Calculated properties

## AuNi2Pt3 [P4/mmm, #123]
r2SCAN meta-GGA results
remark: doubtful; without LO-TO splitting
highest Γ-point phonon frequency: 242 cm-1